Computed values

Q: What does HSE06 give for an added F atom (bonded to 1 Ga at 1.91 Å and 1 In at 2.20 Å with an angle of 154°; 6.4 Å into the amorphous InGaZnO4 from the interface) at an O vacancy with added F (charge +1; 6.4 Å into the amorphous InGaZnO4 from the interface) in a stack of amorphous SiO2 on amorphous InGaZnO4 (remark: one small model of the interface)?
A: The intrinsic-atomic-orbital (IAO) charge of F (ground state) is -0.52 e.

Q: What does HSE06 on HSE06+D3(BJ) geometries give for an added F atom (bonded to 1 Hf at 1.94 Å; 0.5 Å into the amorphous HfO2 from the interface) at an O vacancy with added F (charge +1; 0.5 Å into the amorphous HfO2 from the interface) in a stack of 1L WSe2 covered by amorphous HfO2 (remark: one small model of the interface; includes a wider rearrangement of the stack; atoms move off their sites)?
A: The intrinsic-atomic-orbital (IAO) charge of F (ground state) is -0.53 e.